2H-AlN: theory against experiment

C66
- calculated, PBE0: 134 GPa
- calculated, r2SCAN: 135 GPa
- calculated, HSE06: 133 GPa
- calculated, r2SCAN+D3: 135 GPa
- calculated, BEEF-vdW: 127 GPa
- calculated, r2SCAN+rVV10: 134 GPa
- calculated, r2SCANh: 138 GPa
- calculated, LDA: 126 GPa
- calculated, optB88-vdW: 128 GPa
- calculated, r2SCAN0: 141 GPa
- calculated, PBE+D3: 123 GPa
- calculated, PBE: 123 GPa
- calculated, PBEsol: 121 GPa
- calculated, vdW-DF3-opt2: 125 GPa
- measured: 131 GPa (single crystal, ultrasonic pulse-echo)

Cohesive energy
- calculated, r2SCAN+rVV10: 5.95 eV/atom
- calculated, diffusion Monte Carlo on cohesion (with LDA's fixed nodes): 5.81 eV/atom
- calculated, PBE: 5.73 eV/atom
- calculated, the RPA on formation and cohesion (on PBE's orbitals): 5.61 eV/atom
- calculated, the RPA on formation and cohesion (on r2SCAN's orbitals): 5.61 eV/atom
- calculated, r2SCAN: 5.82 eV/atom
- calculated, the RPA on formation and cohesion (on PBEsol's orbitals): 5.56 eV/atom
- calculated, AFQMC: 5.853 eV/atom
- calculated, AFQMC on cohesion (with the RPA's size correction): 5.84 eV/atom
- measured: 5.76 eV per atom (heats of formation)
- measured: 267 kcal/mol, or 5.79 eV per atom
- measured: 5.8 eV per atom (wurtzite)
- measured: 5.81 eV per atom (wurtzite)

C12
- calculated, r2SCANh: 142 GPa
- calculated, PBE: 127.3 GPa
- calculated, PET-OMAD-S+D3(BJ) (machine-learned potential): 139.2 GPa
- calculated, MEAM (force field): 202.7 GPa
- calculated, SCAN: 139 GPa
- calculated, HSE06: 141 GPa
- calculated, B3LYP: 128 GPa
- calculated, LDA: 139.3 GPa
- calculated, PBE0: 141 GPa
- calculated, HSEsol: 147 GPa
- calculated, PBEsol: 137.3 GPa
- calculated, r2SCAN: 139.5 GPa
- calculated, CHGNet 0.3.0 (machine-learned potential): 181.5 GPa
- calculated, optB88-vdW: 129 GPa
- measured: 140 GPa
- measured: 149 GPa
- measured: 148.5 GPa (single crystal, ultrasonic pulse-echo)
- measured: 148.4 GPa (wurtzite)

Electron mobility at 300 K
- calculated, PBEsol on HSE06 bands+SOC: 801.4 cm²/(V s)
- measured: 426 cm²/(V s)

Lattice constant c
- calculated, rVV10: 5.04 Å
- calculated, r2SCAN: 4.978 Å
- calculated, PBE0: 4.967 Å
- calculated, vdW-DF-cx: 4.998 Å
- calculated, optB88-vdW: 5.013 Å
- calculated, r2SCAN+D3: 4.961 Å
- calculated, HSE06+D3: 4.923 Å
- calculated, PBEsol: 4.984 Å
- calculated, LDA: 4.953 Å
- calculated, PBE: 5.018 Å
- calculated, r2SCAN0: 4.947 Å
- calculated, PBE+D3: 4.979 Å
- calculated, HSE06: 4.968 Å
- calculated, revTPSS: 4.994 Å
- measured: 4.982 Å (300 K)
- measured: 4.965 Å (cph)

Poisson's ratio
- calculated, BLYP: 0.22
- calculated, PBE0: 0.244
- calculated, HSE06: 0.244
- calculated, PW91: 0.241
- calculated, PBEsol: 0.253
- calculated, revPBE+D3(BJ): 0.244
- calculated, PBE: 0.241
- calculated, optB88-vdW: 0.238
- calculated, r2SCAN: 0.239
- calculated, CHGNet 0.3.0 (machine-learned potential): 0.354
- calculated, LDA: 0.25
- calculated, r2SCANh: 0.24
- calculated, rev-vdW-DF2: 0.243
- calculated, RPBE: 0.237
- measured: 0.25 (hexagonal, ceramic)
- measured: 0.23 (wurtzite, ceramic)
- measured: 0.24 (ceramic, 298 K, hot-pressed)
- measured: 0.239 (wurtzite)

Density
- calculated, r2SCANh: 3.29 g/cm³
- calculated, LDA: 3.314 g/cm³
- calculated, r2SCAN: 3.271 g/cm³
- calculated, PBEsol: 3.253 g/cm³
- calculated, HSE06: 3.28 g/cm³
- calculated, HSE06+D3: 3.36 g/cm³
- calculated, HSEsol: 3.32 g/cm³
- calculated, rVV10: 3.172 g/cm³
- calculated, PBE: 3.197 g/cm³
- calculated, r2SCAN+rVV10: 3.28 g/cm³
- measured: 3.26 g/cm³ (2H)
- measured: 3.25 g/cm³ (ceramic)

Pressure slope of the gap
- calculated, r2SCAN: 42.3 meV/GPa
- measured: 49 meV/GPa (wurtzite)